{"formula": "polar orthorhombic (Pca21) ZrO2 with Sn on 6.25% of the cation sites", "case": "(001) film at +2% biaxial strain, one quasi-random Zr30Sn2O64 cell, uniform polarization reversal with oxygen crossing the cation planes, through Pbcm", "xc": "r2SCAN+rVV10", "volume per cation site at the transition state [Å^3]": 33.68, "calculated bandgap energy (at the transition state) [eV]": 3.82}
{"formula": "wurtzite AlN with Mg on 16.7% of the cation sites and Zr on 16.7% of the cation sites", "case": "(0001) film at 0% biaxial strain, one quasi-random Al32Mg8Zr8N48 cell, uniform polarization reversal through the layered hexagonal structure", "xc": "r2SCAN+rVV10", "volume per cation site at the transition state [Å^3]": 20.69, "c/a ratio at the saddle point": 1.401, "calculated bandgap energy (at the transition state) [eV]": 0.97}
{"formula": "polar orthorhombic (Pca21) HfO2 with N on 3.12% of the anion sites and H on 3.12% of the anion sites", "case": "stress-free, Hf32O60N2H2 cell, uniform polarization reversal with oxygen crossing the cation planes, through Pbcm", "xc": "r2SCAN+rVV10", "volume per cation site at the transition state [Å^3]": 32.52, "calculated bandgap energy (at the transition state) [eV]": 4.35}
{"formula": "polar orthorhombic (Pca21) HfO2 with Mg on 6.25% of the cation sites and Mo on 6.25% of the cation sites", "case": "stress-free, one quasi-random Hf28Mg2Mo2O64 cell, uniform polarization reversal with oxygen crossing the cation planes, through Pbcm", "xc": "r2SCAN+rVV10", "volume per cation site at the transition state [Å^3]": 32.09, "calculated bandgap energy (at the transition state) [eV]": 2.14}
{"formula": "polar orthorhombic (Pca21) ZrO2 with Ca on 3.12% of the cation sites and Nb on 6.25% of the cation sites", "case": "stress-free, one quasi-random Zr29Nb2CaO64 cell, uniform polarization reversal with oxygen crossing the cation planes, through Pbcm", "xc": "r2SCAN+rVV10", "volume per cation site at the transition state [Å^3]": 33.07, "calculated bandgap energy (at the transition state) [eV]": 3.70}
{"formula": "Pca2₁ ZrO2 with 6.25% Sc on cation sites and 3.12% H on anion sites", "case": "stress-free, one quasi-random Zr30Sc2O62H2 cell", "xc": "r2SCAN+rVV10", "V per cation [Å^3]": 33.81, "avg. polar displacement of anions vs. ideal fluorite lattice sites [Å]": 0.282}
{"formula": "planar-constrained hexagonal h-ZnO with 8.33% of the cations replaced by Mn", "case": "stress-free, one quasi-random Zn44Mn4O48 cell", "xc": "r2SCAN+rVV10", "V per cation [Å^3]": 22.62, "c/a": 1.297, "total spin moment of the supercell, FM-initialized [Bohr magnetons]": 20}
{"formula": "polar Pca2₁ phase of ZrO2 with 6.25 cat.% Ce", "case": "clamped to the polar phase's (111) plane at +1% biaxial strain, in its own lowest orientation, one quasi-random Zr30Ce2O64 cell", "xc": "r2SCAN+rVV10", "V per cation [Å^3]": 34.79, "mean biaxial stress (tension positive) [GPa]": 3.6}
{"formula": "(Mg, Si)-codoped Al0.67Sc0.33N in the rocksalt structure (8.33% and 8.33% of cation sites, respectively)", "case": "stress-free, one quasi-random Al24Sc16Si4Mg4N48 cell", "xc": "r2SCAN+rVV10", "V per cation [Å^3]": 18.81}
{"formula": "layer-ordered wurtzite AlN with all dopants in every second basal plane (Mg on 12.5% and Zr on 12.5% of all cation sites)", "case": "stress-free, Al36Mg6Zr6N48 cell, lowest unconstrained path found for polarization reversal in 48 formula units", "xc": "r2SCAN+rVV10", "volume per cation site at the transition state [Å^3]": 22.70, "c/a ratio at the saddle point": 1.575, "calculated bandgap energy (at the transition state) [eV]": 2.50}
{"formula": "zb-AlN:In,La with In on 8.33% and La on 8.33% of cation sites", "case": "stress-free, one quasi-random Al40In4La4N48 cell", "xc": "r2SCAN+rVV10", "V per cation [Å^3]": 22.96}
{"formula": "non-polar orthorhombic (Pbcn) HfO2 with C on 3.12% of the anion sites and compensating vacancies on 3.12% of the O sites", "case": "stress-free, Hf32C2O60 cell", "xc": "r2SCAN+rVV10", "V per cation [Å^3]": 36.62}
{"formula": "polar orthorhombic (Pca21) HfO2 with Pr on 6.25% of the cation sites and compensating vacancies on 1.56% of the O sites", "case": "stress-free, one quasi-random Hf30Pr2O63 cell, uniform polarization reversal with the polar and spacer layers swapping roles", "xc": "r2SCAN+rVV10", "remark": "another path to the same state is lower; 4f levels left out", "volume per cation site at the transition state [Å^3]": 35.59, "calculated bandgap energy (at the transition state) [eV]": 4.01}
{"formula": "substoichiometric polar Pca2_1 Hf0.5Zr0.5O2 with uncompensated oxygen vacancies occupying 1.56% of the O sublattice", "case": "(001) film at 0% biaxial strain, one quasi-random Hf16Zr16O63 cell, lowest unconstrained path found for polarization reversal in 32 formula units", "xc": "r2SCAN+rVV10", "volume per cation site at the transition state [Å^3]": 33.43, "calculated bandgap energy (at the transition state) [eV]": 1.86}
{"formula": "wurtzite AlN with O on 6.25% of the anion sites and compensating vacancies on 2.08% of the cation sites", "case": "(0001) film at -1% biaxial strain, Al47N45O3 cell, uniform polarization reversal through the layered hexagonal structure", "xc": "r2SCAN+rVV10", "volume per cation site at the transition state [Å^3]": 18.13, "c/a ratio at the saddle point": 1.443, "calculated bandgap energy (at the transition state) [eV]": 4.34}
{"formula": "polar orthorhombic (Pca21) HfO2 with Y on 12.5% of the cation sites and compensating vacancies on 3.12% of the O sites", "case": "(111) film at +2% biaxial strain, one quasi-random Hf28Y4O62 cell, lowest unconstrained path found for polarization reversal in 32 formula units", "xc": "r2SCAN+rVV10", "volume per cation site at the transition state [Å^3]": 34.51, "calculated bandgap energy (at the transition state) [eV]": 4.32}